Computed values

Experimentally, SiC (phase not stated) has a hole mass of 1 m_e. With r2SCAN, we obtain for 24R-SiC [R3m] an electron density-of-states effective mass of 1.7 mₑ, a conduction-band effective DOS at 300 K of 5.4e+19 cm^-3, an energy separation to the next conduction band of 0.36 eV, a m_h of 1.3 mₑ, a hole DOS mass m_dh of 2.4 mₑ and a valence-band effective DOS at 300 K of 9.5e+19 cm^-3.

With r2SCAN+rVV10, we obtain for C14H19N [No. 2] an electron density-of-states effective mass of 8.6 mₑ, a conduction-band effective DOS at 300 K of 6.4e+20 cm^-3, an energy separation to the next conduction band of 0.06 eV, a m_h of 12 mₑ, a hole DOS mass m_dh of 12 mₑ and a valence-band effective DOS at 300 K of 1e+21 cm^-3.

With r2SCAN+rVV10, we obtain for Rb2HgNp3S8 [R3m] an electron density-of-states effective mass of 6.1 mₑ, a conduction-band effective DOS at 300 K of 3.8e+20 cm^-3, a spacing of the two lowest conduction bands in the spin channel of the CBM of 0.06 eV, a m_h of 19 mₑ, a hole DOS mass m_dh of 9.8 mₑ and a valence-band effective DOS at 300 K of 7.7e+20 cm^-3.

Calculations on ZnCoAs2O7 [No. 14] with r2SCAN+U yield an electron density-of-states effective mass of 0.36 mₑ, a conduction-band effective DOS at 300 K of 5.5e+18 cm^-3, a spacing of the two lowest conduction bands in the spin channel of the CBM of 1.05 eV, a m_h of 16 mₑ, a hole DOS mass m_dh of 14 mₑ and a valence-band effective DOS at 300 K of 1.2e+21 cm^-3.

With r2SCAN, we obtain for Pb2TcF8 [No. 12] an electron density-of-states effective mass of 18 mₑ, a conduction-band effective DOS at 300 K of 1.9e+21 cm^-3, a spacing of the two lowest conduction bands in the spin channel of the CBM of 0.15 eV, a m_h of 38 mₑ, a hole DOS mass m_dh of 16 mₑ and a valence-band effective DOS at 300 K of 1.6e+21 cm^-3.

Calculations on Ba8Ni6N7 [No. 15] with r2SCAN yield an electron density-of-states effective mass of 3.6 mₑ, a conduction-band effective DOS at 300 K of 1.7e+20 cm^-3, a spacing of the two lowest conduction bands in the spin channel of the CBM of 0.00 eV, an exchange splitting between the conduction band minima of the two spin channels of 0.14 eV, a m_h of 2.1 mₑ and a hole DOS mass m_dh of 4.0 mₑ.

With r2SCAN, we obtain for CaBiCuS3 [P21/m] an electron density-of-states effective mass of 1.2 mₑ, a conduction-band effective DOS at 300 K of 3.1e+19 cm^-3, an energy separation to the next conduction band of 0.30 eV, a m_h of 1.5 mₑ, a hole DOS mass m_dh of 5.5 mₑ and a valence-band effective DOS at 300 K of 3.2e+20 cm^-3.

With r2SCAN, we obtain for RbCuF5 [No. 123] an electron density-of-states effective mass of 6.6 mₑ, a conduction-band effective DOS at 300 K of 4.3e+20 cm^-3, a spacing of the two lowest conduction bands in the spin channel of the CBM of 0.20 eV, a m_h of 0.59 mₑ, a hole DOS mass m_dh of 5.3 mₑ and a valence-band effective DOS at 300 K of 3e+20 cm^-3.

Calculations on Ruddlesden-Popper Rb2CdCl4 with r2SCAN+rVV10 yield an electron density-of-states effective mass of 0.52 mₑ, a conduction-band effective DOS at 300 K of 9.4e+18 cm^-3, an energy separation to the next conduction band of 1.92 eV, a m_h of 1.4 mₑ, a hole DOS mass m_dh of 3.0 mₑ and a valence-band effective DOS at 300 K of 1.3e+20 cm^-3.

Calculations on MgHgTe2 [R3m] with r2SCAN+rVV10 yield an electron density-of-states effective mass of 0.072 mₑ, a conduction-band effective DOS at 300 K of 4.8e+17 cm^-3, an energy separation to the next conduction band of 2.06 eV, a m_h of 0.55 mₑ, a hole DOS mass m_dh of 1.3 mₑ and a valence-band effective DOS at 300 K of 3.6e+19 cm^-3.

With r2SCAN, we obtain for MgBeGeO4 [No. 82] an electron density-of-states effective mass of 0.42 mₑ, a conduction-band effective DOS at 300 K of 6.9e+18 cm^-3, an energy separation to the next conduction band of 3.23 eV, a m_h of 4.7 mₑ, a hole DOS mass m_dh of 18 mₑ and a valence-band effective DOS at 300 K of 1.9e+21 cm^-3.

Calculations on NaVH3BP2O10 [No. 15] with r2SCAN+U yield an electron density-of-states effective mass of 17 mₑ, a conduction-band effective DOS at 300 K of 1.7e+21 cm^-3, a spacing of the two lowest conduction bands in the spin channel of the CBM of 1.29 eV, a hole DOS mass m_dh of 19 mₑ, a valence-band effective DOS at 300 K of 2e+21 cm^-3 and a ΔE to next VB (same spin) of 0.31 eV.

With r2SCAN+rVV10, we obtain for RbCeSnSe3 [P21/m] an electron density-of-states effective mass of 0.56 mₑ, a conduction-band effective DOS at 300 K of 1.1e+19 cm^-3, a spacing of the two lowest conduction bands in the spin channel of the CBM of 0.50 eV, an exchange splitting between the conduction band minima of the two spin channels of 0.03 eV, a hole DOS mass m_dh of 18 mₑ and a valence-band effective DOS at 300 K of 1.9e+21 cm^-3.

Calculations on CaMg30ZnO32 [No. 123] with r2SCAN yield an electron density-of-states effective mass of 0.37 mₑ, a conduction-band effective DOS at 300 K of 5.7e+18 cm^-3, an energy separation to the next conduction band of 2.23 eV, a m_h of 5.1 mₑ, a hole DOS mass m_dh of 5.1 mₑ and a valence-band effective DOS at 300 K of 2.9e+20 cm^-3.

With r2SCAN+U, we obtain for SrCo3(P2O7)2 [P21/c] an electron density-of-states effective mass of 28 mₑ, a conduction-band effective DOS at 300 K of 3.7e+21 cm^-3, a spacing of the two lowest conduction bands in the spin channel of the CBM of 0.00 eV, a m_h of 14 mₑ, a hole DOS mass m_dh of 8.4 mₑ and a valence-band effective DOS at 300 K of 6.1e+20 cm^-3.

Calculations on K2RaAm2O7 [No. 139] with r2SCAN yield an electron density-of-states effective mass of 21 mₑ, a conduction-band effective DOS at 300 K of 2.5e+21 cm^-3, a spacing of the two lowest conduction bands in the spin channel of the CBM of 0.00 eV, a m_h of 8.3 mₑ, a hole DOS mass m_dh of 10 mₑ and a valence-band effective DOS at 300 K of 8.4e+20 cm^-3.